{"compound": "CsRb3O4", "space_group": "C2", "method": "HSE", "remark": "doubtful: it includes the strain energy of another functional's geometry", "alloy formation enthalpy from the Cmce parent compounds CsO and RbO [meV/atom]": 4.273}